DFT results

At the HISS level, MgPdGa intermetallic (P2_1/c, No. 14) shows a density of states within about 0.4 eV of the Fermi level of 0.212 states/eV per atom.
At the PBEsol level, Mg2CrN3 (magnesium chromium nitride) (C2/c, No. 15) shows a density of states within about 0.4 eV of the Fermi level of 0.306 states/eV per atom, a spin polarisation near the Fermi level of 91.99 % and a largest spin moment on one atom of 0.914 μB.
According to GAM, Ni2In intermetallic (Pnma, No. 62) (under uniaxial strain of +1.5% in the [001] direction, other dimensions fixed) has a density of states within about 0.4 eV of the Fermi level of 0.807 states/eV per atom.
According to PBEsol, Ni5Cu4Sn2Sb (nickel copper tin antimonide) (P3m1, No. 156) has a density of states within about 0.4 eV of the Fermi level of 0.554 states/eV per atom.
According to rev-vdW-DF2, Al2BN2Sb (P3m1, No. 156) has a density of states within about 0.4 eV of the Fermi level of 0.120 states/eV per atom.
At the AM05 level, Hf6Co4Cu5Au intermetallic (Amm2, No. 38) (uniaxially strained by -2.4% along [001]) shows a density of states within about 0.4 eV of the Fermi level of 0.736 states/eV per atom.
According to r²SCAN+rVV10+SOC, YZnPb intermetallic (P6_3/mmc, No. 194) ((11-20)-plane biaxial strain: -2.25%) has a density of states within about 0.4 eV of the Fermi level of 0.170 states/eV per atom, an energy relative to the unstrained cell of 10.02 meV/atom and a mean in-plane stress, positive in tension of -3.146 GPa.
At the PBEsol level, HfTi2VO8 (C222) shows a density of states within about 0.4 eV of the Fermi level of 0.328 states/eV per atom, a spin polarisation near the Fermi level of 86.70 % and a largest spin moment on one atom of 0.882 μB.
According to r2SCAN, PtRhNiAl3 (P4mm) has a density of states within about 0.4 eV of the Fermi level of 0.379 states/eV per atom and an energy relative to the I4/mmm order of 7.690 meV/atom.
According to r²SCAN+D3(BJ)-ATM, HfZrPt12In2 intermetallic (I4/mmm, No. 139) has a density of states within about 0.4 eV of the Fermi level of 0.463 states/eV per atom.
At the PBEsol level, Sn6Ge7Pb3 (Pm, No. 6) shows a density of states within about 0.4 eV of the Fermi level of 0.225 states/eV per atom.
According to PBEsol, TaMo3Ru10Co2 intermetallic (I4/mmm, No. 139) (at 2.5 GPa) has a density of states within about 0.4 eV of the Fermi level of 0.973 states/eV per atom.
According to BEEF-vdW, CoRh6Pt intermetallic (P4/mmm, No. 123) has a density of states within about 0.4 eV of the Fermi level of 1.444 states/eV per atom and a largest spin moment on one atom of 1.733 μB.
According to LDA, CoNi12Au3 (P4/mmm) has a density of states within about 0.4 eV of the Fermi level of 1.587 states/eV per atom, a spin polarisation near the Fermi level of -53.00 % and a largest spin moment on one atom of 1.734 μB.
At the r2SCAN level, BaMg6Ag4 intermetallic (P-6m2, No. 187) (under +6.75% shear between [11-20] and [0001]) shows a density of states within about 0.4 eV of the Fermi level of 0.503 states/eV per atom, an energy relative to the unstrained cell of 5.071 meV/atom and a shear stress of 1.187 GPa.
At the r2SCAN level, TaV2Rh3Ni6 intermetallic (C2/m, No. 12) ((100)-plane biaxial strain: +1.5%) shows a density of states within about 0.4 eV of the Fermi level of 0.885 states/eV per atom, an energy relative to the unstrained cell of 8.042 meV/atom and a mean in-plane stress, positive in tension of 6.740 GPa.
At the PBEsol level, NbHf2O6 (P42/mnm) shows a density of states within about 0.4 eV of the Fermi level of 0.570 states/eV per atom.
According to TPSS, HfWO4 (hafnium tungsten oxide) (P-42_1m, No. 113) has a density of states within about 0.4 eV of the Fermi level of 0.367 states/eV per atom.
According to r2SCAN, Mn2Rh5Cu (I4/mmm) (remark: not the ground state) has a density of states within about 0.4 eV of the Fermi level of 1.050 states/eV per atom, a spin polarisation near the Fermi level of -6.18 % and a largest spin moment on one atom of 3.651 μB.
According to GAM, ZrMoSi (zirconium molybdenum silicide) (Pnma, No. 62) ((100)-plane biaxial strain: +2%) has a density of states within about 0.4 eV of the Fermi level of 0.492 states/eV per atom, an energy relative to the unstrained cell of 14.59 meV/atom and a mean in-plane stress, positive in tension of 7.602 GPa.
According to PBEsol+D3(BJ), AlInBi4Se8 (aluminum indium bismuth selenide) (P2/m, No. 10) (uniaxially strained by -2% along [100]) has a density of states within about 0.4 eV of the Fermi level of 0.380 states/eV per atom.
According to r²SCAN+rVV10, TiRu6Ge6 (titanium ruthenium germanide) (P6/mmm, No. 191) (cell parameters taken from TiCo6Ge6) has a density of states within about 0.4 eV of the Fermi level of 0.688 states/eV per atom, a spin polarisation near the Fermi level of -0.74 % and a largest spin moment on one atom of 0.771 μB.
According to r2SCAN, Rh4CuZnGa2 (P4/mmm) (P4/mmm order with 67% unlike pairs) has a density of states within about 0.4 eV of the Fermi level of 0.649 states/eV per atom and an energy relative to the P4/mmm order with 100% unlike pairs of 21.92 meV/atom.
At the r²SCAN+rVV10 level, WSn2PtS8 (tungsten tin platinum sulfide) (P2/m, No. 10) shows a density of states within about 0.4 eV of the Fermi level of 0.222 states/eV per atom.